DFT results

- TiSi$_{2}$(010) (Cmcm) on top of tetragonal Zr$_{5}$Te$_{4}$(110): r2SCAN+rVV10 ideal work of separation (W$_{sep}$) 1.63 J/m², minimum interfacial distance 2.65 Å, Φ(TiSi$_{2}$) − Φ(Zr$_{5}$Te$_{4}$) 0.526 eV
- orthorhombic ZrO$_{2}$(110) on top of cubic Cs$_{2}$ZrCl$_{6}$(110): r2SCAN+rVV10 ideal work of separation (W$_{sep}$) 0.386 J/m², minimum interfacial distance 2.65 Å, interface dipole barrier -0.0543 eV
- amorphous Hf0.6Ta0.4O1.6N0.4 on 4H-SiC: r2SCAN with hybrid band edges (remark: a learned potential made the glass) valence band discontinuity ΔE$_{v}$ (positive if higher in 4H-SiC) 1.37 eV
- tetragonal YSi$_{2}$(103) on top of cubic CoSi$_{2}$(111): r2SCAN+rVV10 ideal work of separation (W$_{sep}$) 2.02 J/m², minimum interfacial distance 2.19 Å, Φ(YSi$_{2}$) − Φ(CoSi$_{2}$) -0.820 eV
- monoclinic As$_{2}$Te$_{3}$(100) on top of tetragonal NiSi$_{3}$P$_{4}$(101): r2SCAN+rVV10 ideal work of separation (W$_{sep}$) 0.648 J/m², minimum interfacial distance 2.25 Å, interface dipole barrier -0.935 eV
- P42/nmc HfO2(001) on Cmcm Sr3Sn2O7(100): r2SCAN+rVV10 ideal work of separation (W$_{sep}$) 1.12 J/m², minimum interfacial distance 2.02 Å, interface dipole barrier 2.80 eV
- hexagonal YCuO$_{2}$(11-22) on top of orthorhombic Rh$_{2}$S$_{3}$(100): r2SCAN+rVV10 ideal work of separation (W$_{sep}$) 1.68 J/m², minimum interfacial distance 2.07 Å, interface dipole barrier -0.541 eV
- TiO$_{2}$(101) (P4$_{2}$/mnm) covered by rhombohedral Ba$_{3}$P$_{2}$O$_{8}$(0001): r2SCAN+rVV10 with HSE06 band edges valence band discontinuity ΔE$_{v}$ (positive if higher in Ba$_{3}$P$_{2}$O$_{8}$) 2.08 eV, conduction band discontinuity ΔE$_{c}$ (positive if higher in Ba$_{3}$P$_{2}$O$_{8}$) 5.77 eV
- MoSeTe/ZrS$_{2}$ bilayer: r2SCAN+rVV10 with HSE06 band edges (remark: unreliable, as it has next to no gap) conduction band discontinuity ΔE$_{c}$ (positive if higher in MoSeTe) 1.22 eV
- tetragonal NbRu(110) on top of TiO$_{2}$(101) (I4$_{1}$/amd): r2SCAN+rVV10 minimum interfacial distance 1.94 Å, interface dipole barrier -0.593 eV
- hexagonal Ta$_{2}$AlC(0001) on top of monoclinic Pt$_{5}$Se$_{4}$(001): r2SCAN+rVV10 ideal work of separation (W$_{sep}$) 3.06 J/m², minimum interfacial distance 2.51 Å, Φ(Ta$_{2}$AlC) − Φ(Pt$_{5}$Se$_{4}$) -0.203 eV
- rhombohedral MoS$_{2}$(0001) contacted by trigonal Ta$_{2}$N(0001): r2SCAN+rVV10 with HSE06 band edges (remark: this method failed a lab check: a barrier's change between two metals on one substrate) φ$_{Bn}$ 0.608 eV, φ$_{Bp}$ 0.802 eV
- cubic NbN(100) on top of cubic ScNiSb(100): r2SCAN+rVV10 minimum interfacial distance 1.85 Å, interface dipole barrier -0.376 eV
- cubic Ti$_{3}$InN(100) on top of tetragonal Bi$_{2}$O$_{2}$Te(103): r2SCAN+rVV10 (remark: this method failed a lab check: work of separation) ideal work of separation (W$_{sep}$) 2.69 J/m²
- TaN(10-10) (P-6m2) on top of cubic Cu(100), lattice match 2: r2SCAN+rVV10 ideal work of separation (W$_{sep}$) 1.98 J/m², minimum interfacial distance 2.02 Å, Φ(TaN) − Φ(Cu) 0.990 eV
- cubic CuI(100) covered by orthorhombic Al$_{4}$CO$_{4}$(010): r2SCAN+rVV10 with HSE06 band edges valence band discontinuity ΔE$_{v}$ (positive if higher in Al$_{4}$CO$_{4}$) -3.41 eV, conduction band discontinuity ΔE$_{c}$ (positive if higher in Al$_{4}$CO$_{4}$) -0.754 eV